Calculated properties

Crystal; Symmetry; Case; Functional; Remark; Result
Ru(acac)2(CO)2 adsorbed on Ru(0001) precovered with 4.4 C2H5 per nm²; -; 1.59 nm² cell, acac: acetylacetonate; rev-vdW-DF2; "the layer rearranges into a higher form than its reference, and a lower one may exist; the search may have missed a lower arrangement of the layer"; "net Bader charge on the adsorbate -1.38 e; work function change on adsorption -0.19 eV; highest harmonic wavenumber of the adsorbate 3108 cm-1"
bare bixbyite Y2O3(111); -; ligand transfer O* + NbCl5 → O-NbCl4* + Cl*, which hands Cl to a top Y atom (originally bonded to 5 O), 1.94 nm² cell; r2SCAN+rVV10; "not checked against measurements; the ligand ends on another atom"; "reaction energy (from the separated reactants to the product) -4.32 eV; reaction energy (from the separated reactants to the product, at the best site found) -4.86 eV"
near-interfacial V_O center in the SiO2 (amorphous)/β-Ga2O3(-201) stack; -; site in the amorphous SiO2 film, 5.7 Å off interface 1, CN = 2 (Si); TASK; "one site in one model; shallow levels aren't counted"; "stable charge with the Fermi level at the VBM of β-Ga2O3 2 e; stable charge with the Fermi level at the CBM of β-Ga2O3 0.00 e"
3C-silver; -; Nb–vacancy pair (NbAg–VAg), in the lowest-energy configuration along its migration path; RPBE; "a rival form or path lies close; the same calculation in PBEsol missed its lab check"; relaxation volume -3.3 Å³
amorphous In-Ga-Zn-O (In:Ga:Zn = 4:1:1); -; "O atom (bonded to 4 In; 3.66 Å from the defect) at an O vacancy holding one H (charge -1; as H on metal; the missing O was bonded to 4 In; nearest metals In at 1.9 Å, In at 1.9 Å, In at 2.2 Å, In at 2.7 Å and In at 3.9 Å)"; r2SCAN meta-GGA; "such values missed their lab check; a learned potential made the glass; it may ionize in a larger cell; metals trap two of the electrons, and in HSE06 such forms are almost never as stable as charge +1; the sign means little, as η is near 1"; "quadrupole coupling C_Q of ¹⁷O -1.73 MHz; field-gradient asymmetry η 0.96"
single In atom adsorbed on Ni(111); -; -; transition-state theory on RPBE; "the same calculation in r2SCAN+rVV10 missed its lab check on barriers; only a scale, as the barrier is under 3 kT"; "rate per path of hopping in the easiest direction (25 °C) 2.7e+11 s⁻¹; rate per path of hopping in the easiest direction (100 °C) 3.3e+11 s⁻¹; rate per path of hopping in the easiest direction (250 °C) 4.2e+11 s⁻¹; rate per path of hopping in the easiest direction (400 °C) 4.8e+11 s⁻¹"
monoclinic HfO2; P21/c; Y on Hf's site next to interstitial Li, charge -1, spin 1/2, about C1 symmetry, nucleus: Hf with 7 O at 2.04 to 2.26 Å, 3.64 Å from the atom with the most spin; r2SCAN on HSE06 geometries; this charge is never the stable one; net spin on the atom (in its Voronoi cell) 0.009 electrons
N vacancy with added O near the interface of Si3N4 on the polar faces of GaN; -; 3.9 Å from the Si3N4/Ga-face GaN(0001) interface (interface 1), on the GaN side; HSE06 hybrid DFT; "one site in one model; not checked against measurements"; "passivation reaction energy (negative if exothermic) exchanging atoms with O2 molecules (Fermi level at mid-gap of GaN) -5.10 eV; passivation reaction energy (negative if exothermic) from H2O, releasing H2 (Fermi level at mid-gap of GaN) -2.49 eV"
gas-phase reaction Hf(CH3O)4 + CH3CH2OH → Hf(CH3CH2O)(CH3O)3 + CH3OH; -; -; PW6B95-D3(BJ)//ωB97X-D3(BJ); "the same calculation in ωB97M-V missed its lab check on activation energies; the saddle lies below the separated products"; activation enthalpy at 298 K (from separated reactants, singlet path) -14.1 kJ/mol
ordered In0.75Al0.25As; #215; Gd at the Al position (GdAl), atomically ordered alloy, each species in equilibrium with its pure elemental phase; r2SCAN+rVV10 with HSE06 band edges; "the guest's 4f shell is frozen; not checked against measurements"; "formation energy with Fermi level in mid gap -0.70 eV; most stable charge with Fermi level in mid gap 0.00 e"
α-cristobalite SiO2(101) with 4.9 single silanols per nm²; -; "band of the Si-O stretch of O bonded to Hf and Si (mixed with the Si-O stretch of OH bonded to Si; one mode per cell) at the reacting site after the step O-Hf(OMe)3* → O-HfH(OMe)2* + H2C=O (earlier: Hf(OMe)4 monomer binds at O-H and loses OMe as MeOH), 1.6 nm² cell"; DFT (PBEsol); "such values missed their lab check in r2SCAN+rVV10; another conformer than in r2SCAN+rVV10; the product may have lower forms"; harmonic wavenumber 997 cm-1
gas-phase reaction of Pt(CH3)2(CO) with SiH2Cl2 giving the oxidative-addition product Pt(SiH2Cl)(CH3)2Cl(CO); -; -; ωB97M-V//ωB97X-D3(BJ); this method missed its lab check on transition metals' reaction enthalpies; "reaction enthalpy at 298 K -43.3 kJ/mol; Gibbs energy of reaction at 100 °C and 1 bar 23.1 kJ/mol; Gibbs energy of reaction at 200 °C and 1 bar 41.1 kJ/mol; Gibbs energy of reaction at 300 °C and 1 bar 59.0 kJ/mol; Gibbs energy of reaction at 400 °C and 1 bar 76.8 kJ/mol"
orthorhombic Pbcn (No. 60) HfO2 with Mg on 3.12% of the cation sublattice, compensating vacancies on 1.56% of the O sublattice and uncompensated vacancies on another 1.56% of the O sublattice; -; fully relaxed Hf31MgO62 supercell, one special quasi-random structure; r2SCAN meta-GGA; not checked against measurements; "shortest edge of the pseudocubic cell 4.906 Å; middle edge of the pseudocubic cell 5.215 Å; longest edge of the pseudocubic cell 5.721 Å"
amorphous-phase TiSi2O6; -; one Cl2 molecule; r2SCAN on r2SCAN+rVV10 geometries; "not checked against measurements; a learned potential made the glass; for the intact gas, which may also react with the glass; in some cells counted from a lower form of the glass"; solution energy at the lowest site (from the free gas, negative if bound, median over 5 cells) -0.11 eV
amorphous Ga-Zn oxide (Ga:Zn = 1:5); -; "O atom (bonded to 4 Zn; 3.75 Å from the defect) at interstitial H (charge -1; as a hydroxyl; nearest metals Zn at 2.3 Å, Zn at 2.3 Å, Zn at 2.4 Å, Zn at 2.4 Å and Zn at 2.5 Å)"; r2SCAN meta-GGA; "such values missed their lab check; a learned potential made the glass; it may ionize in a larger cell; metals trap two of the electrons, and in HSE06 such forms are almost never as stable as charge +1; includes a lasting rearrangement of the glass; the sign means little, as η is near 1"; "quadrupole coupling C_Q of ¹⁷O 1.11 MHz; field-gradient asymmetry η 0.95"
hafnium diboride (HfB2); #191; interstitial Nb (Nb_i) diffusion; RPBE on r2SCAN geometries; "not checked against measurements; may not be converged with the cell's size"; solution energy at the highest saddle (against bulk Nb) 15.40 eV
non-crystalline ZrO2 layer over a non-crystalline Al2O3 underlayer; -; "O atom (bonded to 1 Al at 1.77 Å and 3 Zr at 2.00 to 2.72 Å; 2.2 Å from the defect's centre; 0.3 Å into the amorphous ZrO2 from the interface) at an O vacancy (charge 0; 0.5 Å into the amorphous Al2O3 from the interface) in a stack"; r2SCAN ΔSCF on HSE06 geometries; "atoms' shifts narrowly missed their lab check; one small model of the interface"; core-level O 1s binding-energy shift (relative to the mean line inside the amorphous ZrO2 without the defect) 0.77 eV
gold (Au); #225; V_Au-mediated Ta_Au diffusion, path: the lowest for long-range travel; r2SCAN meta-GGA; -; migration barrier 1.70 eV
Ti(CH2)Cl3 + OH abstraction channel of the gas-phase O + Ti(CH3)Cl3 reaction; -; -; CCSD(T)//ωB97X-D3(BJ); "the same calculation in ωB97M-V missed its lab check on activation energies; a lower saddle may exist; its basis overbinds saddles with such heavy atoms, so the barrier is probably too low"; activation enthalpy at 298 K (from separated reactants, triplet path) 35.4 kJ/mol
TiSi(210) slab with one Sc atom substituted at the Ti site 3.1 Å below its Si/Ti-terminated surface; -; unit-cell axes b < c < a; RPBE on rescaled rev-vdW-DF2 geometries; the same calculation in rev-vdW-DF2 missed its lab check on pure metals; "substitution energy (Sc taken from solid Sc, Ti returned to solid Ti) 0.19 eV; segregation energy (from the like site 5.1 Å deep, negative if this site is favored) -0.06 eV"
dimolybdenum carbide (Mo2C); #60; vacancy-mediated Ga diffusion, replacing molybdenum, paired with a molybdenum vacancy, with a < c < b; r2SCAN meta-GGA; -; "Bader charge of Ga (at the transition state) 0.70 e; magnetic moment of Ga (at the transition state) 0 μB; relaxation volume (at the transition state) -2.5 Å³; shortest Ga-C distance (at the transition state) 2.12 Å; shortest Ga-Mo distance (at the transition state) 2.66 Å"
bare W(110); -; "C atom (bonded to 3 H and N; one of 8 alike) of intact adsorbed Zr(NMe2)4, coverage 0.88 per nm²"; PBEsol ΔSCF on r2SCAN+rVV10 geometries; "not checked against measurements; at best metastable, as a reacted form is lower"; core-level C 1s binding-energy shift (relative to C bonded to 3 H and N in gaseous Zr(NMe2)4, a mean over 8 such atoms, after adding the adsorbate-free surface's work function) -0.49 eV
orthorhombic antipolar ZrO2 (space group No. 61, Pbca) containing gadolinium on 12.5% of its cation sites and charge-balancing oxygen vacancies on 3.12% of its O sites; -; film constrained in plane to the (001) net of the polar phase, biaxially strained by 0%, own lowest-energy orientation, alloy modeled by one Zr28Gd4O62 SQS; DFT-LDA; not checked against measurements; "shortest edge of the pseudocubic cell 5.064 Å; middle edge of the pseudocubic cell 5.089 Å; longest edge of the pseudocubic cell 5.228 Å"
rutile germania; -; Os at the Ge position (OsGe), charge 0, spin 1, about D2h symmetry, nucleus: Os with 6 O at 1.95 to 1.97 Å, part of the defect and with the most spin; PBEsol on HSE06 geometries; -; net spin on the atom (in its Voronoi cell) 1.298 electrons